Simulation summary

Ge (space group No. 227), tensile loading in the [110] direction, uniaxial stress state
functional: r2SCAN
smallest germanium–germanium separation at maximum stress between atoms that were neighbours at zero strain: 2.46 Å
length of the longest original Ge–Ge bond at the stress maximum: 2.71 Å

hydroxylated α-Al2O3(0001) (15.3 bridging OH/nm²), band of the O-H stretch of hydrogen-bonded OH bonded to two Al (the lower in wavenumber of 2 such; one mode per cell) at the reacting site after the step O-H* + O-MoF5* → (O)2MoF4* + HF (earlier: MoF6 binds at O-H and loses F as HF), 1.4 nm² per periodic cell
functional: rev-vdW-DF2
remark: the product may have lower forms
bond length averaged over the stretching bonds: 0.985 Å

reaction Sc(cyclo[CCHCHCHCH])* → Sc* + cyclo[CCHCHCHCH]* on Al/Sc-terminated Al3Sc(111) precovered with 13.8 Al per nm², slab cell with a surface area of 1.16 nm²
functional: harmonic transition-state theory on RPBE//rev-vdW-DF2
remark: the surface itself rearranges; DFT didn't follow the whole path
log10(k_1/s⁻¹), forward step, T = 200 °C: -15.4
log10(k_1/s⁻¹), forward step, T = 300 °C: -10.5
log10(k_1/s⁻¹), forward step, T = 400 °C: -7.0

conversion of [Cu(C2H7NO)(H2O)4]²⁺ to [Cu(C2H7NO)2(H2O)2]²⁺ in water with uptake of one C2H7NO and loss of 2 H2O, ligand, in any protonation state: ethanolamine
functional: LC-ωPBE-D3(BJ)/SMD//B3LYP-D4 with no outer waters
remark: the same calculation in ωB97M-V/SMD missed its lab check; the method's mean absolute error on like measurements is 8.8 log units
log10 of the stability constant at 25 °C: 10.0

low-density amorphous InGaZnO4 (4.75 g/cm³), O atom (of a hydroxyl; neighbours Ga at 1.85 Å (which has 4 O), Zn at 1.93 Å (4 O); H at 1.014 Å; 1.01 Å from the defect) at interstitial H (charge -1; as a hydroxyl; nearest metals Ga at 2.3 Å, Zn at 2.5 Å, Ga at 2.7 Å, Ga at 2.8 Å and Zn at 3.0 Å)
functional: r2SCAN ΔSCF
remark: a learned potential made the glass; it may ionize in a larger cell; metals trap two of the electrons, and in HSE06 such forms are almost never as stable as charge +1; includes a lasting rearrangement of the glass; without the cell's charged background, about 0.2 eV higher per unit of positive charge
E_B(O 1s) − ⟨E_B(O 1s, defect-free film)⟩: 0.99 eV

a free-standing (001) film of 6 cation layers cut from polar orthorhombic (Pca21) Hf0.5Zr0.5O2, polar axis c, Hf and Zr in alternate planes, with 2 H2O taken up on each face per 26 Å² cell, faces named by its polarization as cut
functional: r2SCAN+rVV10
remark: not checked against measurements; the film left that phase as it relaxed, and what it became depends on the search
slab energy in excess of the bulk crystal and free H2O at 0 K, divided by the total area of both surfaces: -0.088 J m⁻²
energy above the monoclinic bulk (space group P21/c), with H2O referenced to the free molecule at 0 K: 15.1 meV per cation

gaseous tin tetrachloride (SnCl4), Cl atom (bonded to Sn; one of 4 alike), gas phase, single molecule
functional: r2SCAN on r2SCAN+rVV10 geometries
ground-state q_Bader(Cl): -0.51 e
net Bader charge of the core-ionized chlorine atom, core-hole charge included: 0.15 e

Ni(EtCp) adsorbed on Ni-terminated δ-Ni2Si(100) (axes b < a < c)
functional: rev-vdW-DF2
C–H bond length in the adsorbate: 1.18 Å

Si(100)-(2×1), with one Cl on each dimer atom, one impact of a neutral 25 eV H atom, incident along the normal, on a line that passes 1.91 Å from Si 1.2 Å below the top and 0.14 Å from Si 2.5 Å below the top, slab at 0 K, at the moment of the greatest force on the projectile
functional: PBEsol on r2SCAN geometries
remark: not checked against measurements; the pseudopotentials make the closest collision's repulsion too low; one trajectory, not a mean
potential energy V (zero for the slab at rest with the projectile far away): 22.91 eV

CNH surface species on a CoSi2(111) slab with silicon termination
functional: rev-vdW-DF2
net adsorbate charge (Bader partitioning of the electron density): -0.23 e
ΔΦ upon adsorption (1 adsorbate per 1.12 nm²): -0.58 eV
highest-frequency harmonic mode of the adsorbate: 3585 cm-1

the gas-phase reaction Ru(acac)2(CO)2 → Ru(acac)2(CO) + CO, acac: acetylacetonato
functional: PBE0-D3(BJ)
interatomic distance from ruthenium to the carbon atom of the leaving ligand in the reactant: 1.863 Å
cumulative Wiberg-Mayer bond order of the leaving ligand to the remaining fragment: 1.06
relaxed force constant (1/compliance constant) of the scissile bond: 314 N/m
q_Bader(leaving ligand) in the reactant: -0.11 e
electronic bond dissociation energy without fragment relaxation: 228 kJ mol⁻¹

O–P bond breaking in PO* to yield O* and P* on Si-terminated PtSi(011) (crystal axes b < a < c)
functional: harmonic transition-state theory on r2SCAN+rVV10//rev-vdW-DF2
remark: the same calculation in rev-vdW-DF2 missed its lab check on barriers; the surface itself rearranges
log10 of the reverse rate constant in s⁻¹ at 300 °C, per site at unit coverages: 9.0

In-Ga-Zn oxide (amorphous, 2:2:1 metal atomic ratio), In atom (bonded to 5 O; 2.91 Å from the defect) at interstitial H (charge -1; as a hydroxyl; nearest metals In at 2.6 Å, Ga at 2.7 Å, In at 2.8 Å, In at 2.9 Å and In at 2.9 Å)
functional: LAK on r2SCAN geometries
remark: such values missed their lab check, which had only other elements; a learned potential made the glass; the structure isn't a minimum in HSE06; metals trap two of the electrons, and in HSE06 such forms are almost never as stable as charge +1; includes a lasting rearrangement of the glass; the sign means little, as η is near 1
¹¹⁵In C_Q: 194 MHz

Al vacancy on the Al-terminated (111) surface of CsCl-type RhAl, bulk-terminated, minimum-surface-energy termination
functional: r2SCAN
remark: not checked against measurements; this ideal face wouldn't be stable in equilibrium
effective formation energy at 300 °C relative to the stoichiometric bulk crystal: 0.60 eV

Ti2N (space group No. 136), aluminum diffusion by exchange with a vacancy, Ti-site substitutional–vacancy pair, vacancy also on the Ti site
functional: PBEsol on r2SCAN geometries
remark: not checked against measurements
impurity–vacancy binding energy (positive if attractive): 0.27 eV

alpha-Si3N4 (space group P31c), Be on Si's site, on the 6c site with 4 N neighbours at a mean 1.73 Å
functional: HSE06
r_min(Be–N), charge state q = 0: 1.68 Å
off-center displacement of Be (charge state 0): 0.07 Å
r_min(Be–N), charge state q = -1: 1.70 Å
off-center displacement of Be (charge state -1): 0.07 Å

amorphous In-Ga-Zn oxide (In:Ga:Zn = 3:1:2), O atom (of a hydroxyl; neighbours Zn at 2.14 Å (which has 5 O), In at 2.15 Å (6 O), In at 2.57 Å (6 O); H at 0.979 Å; 0.98 Å from the defect) at interstitial H (charge +1; as a hydroxyl; nearest metals Zn at 2.4 Å, In at 2.5 Å, In at 2.7 Å, Ga at 3.0 Å and In at 3.0 Å)
functional: HSE06 ΔSCF on r2SCAN geometries
remark: a learned potential made the glass; without the cell's charged background, about 0.2 eV higher per unit of positive charge
E_B(O 1s) − ⟨E_B(O 1s, defect-free film)⟩: 0.87 eV

anatase TiO2:Ca (1 Ca replacing Ti, 1 O vacancy, 12-formula-unit cell), lowest-energy ordering found, mechanically free, monoclinic Cm, ideal anatase axes chosen so that a ≤ b
functional: LDA
remark: the same calculation in PBEsol on the r2SCAN+rVV10 structure missed its lab check
ε_∞,aa: 5.94
ε_∞ (E ∥ b): 6.23
clamped-ion dielectric constant in the c direction: 5.81

amorphous SiO2 with 2.1 OSiMe3 and 2.1 OH per nm², C atom (in C2H4O2; bonded to 3 H and C) of reacted acetic acid (turned into C3H7O2 (with CH3 from the slab, on Si)), 0.69 nm⁻² coverage
functional: PBEsol ΔSCF on r2SCAN+rVV10 geometries
remark: its lab check passed, but had no case like this; one small patch, and a learned potential made the glass; the surface is metastable, as it has a lower form; other products may be lower
C 1s BE (vs. E_vac of the adsorbate-free surface, one-point calibration to experiment): 289.66 eV

2H-MoS2 (space group P63/mmc), interstitial Ni, with the pure elements as reservoirs
functional: HSE06
remark: a lower state may be missing; a hybrid suits this metal reservoir poorly; not checked against measurements
formation energy ΔE_f with the Fermi level at the center of the bandgap: 0.50 eV
most stable charge state with the Fermi level at midgap: 0.00 e
charge-state +1 formation energy (E_F at the VB maximum): 0.01 eV
charge-state 0 formation energy (E_F at the VB maximum): 0.50 eV

aqueous cleavage of the Si-N bond of Si(OSi(OH)3)(OH)2-NHSiH3 (a cluster model of nitride with silica on it) by water, 3 additional explicit water molecules, pure water, associative mechanism
functional: ωB97M-V/SMD//B3LYP-D4
remark: this method missed its lab check; in ωB97M-V/SMD it lies below a neighboring minimum, so is no barrier from that side
G(TS2, 2 H transfers) − G(separated reactants) at 25 °C: 64.9 kJ mol⁻¹

gaseous AlMe(CF3)⁺, singlet, rearranged, cation of: methyl(trifluoromethyl)aluminium
functional: ωB97X-D3(BJ)
stockholder (Hirshfeld) charge on Al: 0.82 e

monoclinic ZrO2 (space group P21/c), interstitial Zr, charge +1, spin 1/2, about C1 symmetry, nucleus: O with 4 Zr at 2.13 to 2.28 Å, 3.41 Å from the atom with the most spin
functional: PBEsol on HSE06 geometries
isotropic hyperfine interaction with the oxygen-17 nucleus: -7.12 MHz
b(¹⁷O) in A∥ = a + 2b: -2.53 MHz
e²qQ/h for ¹⁷O: -0.86 MHz
integrated spin magnetization in the atom's Voronoi volume: 0.036 electrons

hydroxylated (-111) surface of monoclinic HfO2 with 2.3 terminal and 2.3 bridging OH groups per nm², O atom (in H2HfO2; bonded to H and Hf) of the adsorbed product of the step O-H* + O-Hf(OH)3* → (O)2Hf(OH)2* + H2O (earlier: HfCl4 binds at O-H and loses Cl as HCl, then H2O replaces the grafted group's Cl with OH, releasing HCl (three times)), 0.76 nm⁻² coverage
functional: r2SCAN on r2SCAN+rVV10 geometries
remark: the product may have lower forms
ground-state q_Bader(O): -1.30 e
net Bader charge of the core-ionized oxygen atom, core-hole charge included: -0.74 e
screening electrons gained by the adsorbate with the core hole (Bader count, which overstates charge transfer): 0.26

an adatom of S on free-standing monolayer GaS
functional: r2SCAN+rVV10
remark: such values missed their lab check
(1+/2+) charge transition level above the VBM: -0.72 eV
(1+/2+) charge transition level below the CBM: 3.53 eV
ε(+2/+1) − E_vac: -7.22 eV

the gas-phase reaction BeH2 → BeH + H
functional: a collision-limit estimate on PBE0-D3(BJ)
remark: not checked against measurements
log10 of the upper limit to the high-pressure-limit rate constant (s⁻¹) at 200 °C: -24.3
log10 of the upper limit to the high-pressure-limit rate constant (s⁻¹) at 300 °C: -17.1
log10 of the upper limit to the high-pressure-limit rate constant (s⁻¹) at 400 °C: -12.1

Rh4Pb5 (space group No. 69), r²SCAN geometry, a < b < c setting
functional: LAK
average Fermi velocity: 4.79 ×10⁵ m/s

TaF5 surface species on an Al3Ta(110) slab with aluminum termination
functional: rev-vdW-DF2
shortest bond between an Ta atom of the adsorbate and an Ta atom of the surface: 2.71 Å
shortest Ta–Al bond length between adsorbate and surface: 2.96 Å
shortest F–Al bond length between adsorbate and surface: 1.81 Å
longest Ta-F bond length in the adsorbate: 2.19 Å

gas-phase protolysis Ru(C2H5)Cp(CO)2 + N2H4 → Ru(NH2NH)(C2H5)(CO)2 + CpH
functional: transition-state theory with Eckart tunneling on ωB97M-V//ωB97X-D3(BJ)
remark: this method missed its lab check on rates; part of the path wasn't followed, so the barrier may be higher
log₁₀ reaction probability per collision (100 °C, high-pressure limit): -21.9
log₁₀ reaction probability per collision (200 °C, high-pressure limit): -18.6
log₁₀ reaction probability per collision (300 °C, high-pressure limit): -16.4
log₁₀ reaction probability per collision (400 °C, high-pressure limit): -14.8

pyrite-type PdSb2, DFT-r2SCAN optimised crystal structure
functional: r2SCAN + spin-orbit coupling
average Fermi velocity: 4.95 ×10⁵ m/s

gas-phase dissociative ionization e⁻ + Mo(MeCp)(CO)2(NO) → Mo(MeCp)(CO)2⁺ + NO + 2 e⁻
functional: B2GP-PLYP-D3(BJ)//ωB97X-D3(BJ)
remark: not checked against measurements; a ground state's spin is unsure
E_th (thermochemical, 0 K): 10.94 eV

gaseous StBu, name: tert-butanethiyl radical
functional: ωB97X-D3(BJ)
C–H bond length: 1.101 Å
shortest distance between two bonded carbon atoms: 1.533 Å
bond length r_max(C–C): 1.539 Å
C–S bond length: 1.813 Å